According to HSEsol, orthorhombic Cu1 P1 S1 (space group No. 62) has an E_f of -0.3 eV per atom.
At the DFT (r2SCAN) level, triclinic O6 Ru1 Se2 (space group No. 2) shows a V/N of 14 Å3/atom.
At the DFT (r2SCAN) level, Ni2O3(ClO4) (space group P-3) shows a V/N of 14 Å3/atom.
According to DFT (r2SCAN), orthorhombic B3 Co4 Mn5 (space group No. 38) has a magnetization M of 1.8 Bohr magnetons per atom.
According to DFT-PBE, tetragonal Ga1 Nb3 Ti4 (space group No. 123) has an E_f of -0.1 eV per atom.
At the DFT (r2SCAN) level, monoclinic B4 Re5 V3 (space group No. 6) shows an E_f of -0.5 eV per atom.
According to r2SCAN+rVV10, monoclinic Cs2 Ni1 Se6 (space group No. 12) has an E_f of -0.5 eV per atom.
According to diffusion Monte Carlo on cohesion (with LDA's fixed nodes, against r2SCAN+rVV10), tetragonal Be1 Li1 P1 (space group No. 129) has a DMC correction to E_coh of -0.27 eV per atom.